| crystal | space group | case | functional | remark | result |
|---|---|---|---|---|---|
| monoclinic Lu2GeSiO7 | Cm | neutral Cu_i defect, 33-atom host supercell | r2SCAN+rVV10 | - | M_tot per cell 1 Bohr magnetons; highest spin magnetic moment among all atomic sites 0.095 Bohr magnetons |
| trigonal Y3GeTe2 | P-3m1 | neutral H_i defect, vs. pure elements, 24 atoms/cell | HSE06 hybrid DFT | doubtful: it includes the strain energy of another functional's geometry | formation enthalpy 0.0 eV |
| InGa3Al3As7 | R3m | neutral In-on-Ga antisite (site 1 of 3), 42-atom cell, from the pure elements | r2SCAN+D3(BJ) | doubtful: it includes the strain energy of another functional's geometry | formation enthalpy 0.1 eV |
| cubic LiNbIrAl | F-43m | (110) face, 6.5 Å thick film | vdW-DF3-opt2 | doubtful: it includes the strain energy of another functional's geometry | surface energy σ 2.4 J/m^2 |